B substituting for Al at the 180° domain wall on (21-30) in wurtzite AlN (an IDB* with a kink every 2½ cells, whose step moves those kinks, at +2% biaxial strain across the polar axis, charge 0, one defect per 82 Å² of wall) was studied in r2SCAN+rVV10, where its smallest B bond length, most stable domain-wall configuration equals 1.62 Å, its QB(B), lowest-energy site at the wall equals 2.17 e, its shortest boron bond in the energetically preferred domain equals 1.63 Å and its AIM charge of B (Bader partitioning) in the domain of lowest energy equals 2.16 e.
Within r2SCAN+rVV10, B substituting for Ga at the 180° domain wall on (21-30) in wurtzite GaN (an IDB* with a kink every 2½ cells, whose step moves those kinks, charge 0, one defect per 87 Å² of wall) is found to have a smallest B bond length, most stable domain-wall configuration of 1.63 Å, a QB(B), lowest-energy site at the wall of 2.21 e, a shortest boron bond in the energetically preferred domain of 1.65 Å and an AIM charge of B (Bader partitioning) in the domain of lowest energy of 2.20 e.
Within r2SCAN+rVV10, co-substituted B_Al–O_N pair at the 180° (10-10) DW in wurtzite-phase AlN (the zigzag inversion boundary IDB*, charge +1, defect at (0.333, 0.667, 0) and (0.333, 0.667, -0.5) of the non-polar parent's cell, one defect per 93 Å² of wall) is found to have a smallest B bond length, most stable domain-wall configuration of 1.53 Å, a QB(B), lowest-energy site at the wall of 2.26 e, a smallest O bond length, most stable domain-wall configuration of 1.84 Å, a QB(O), lowest-energy site at the wall of -1.75 e, a shortest boron bond in the energetically preferred domain of 1.53 Å and an AIM charge of B (Bader partitioning) in the domain of lowest energy of 2.26 e.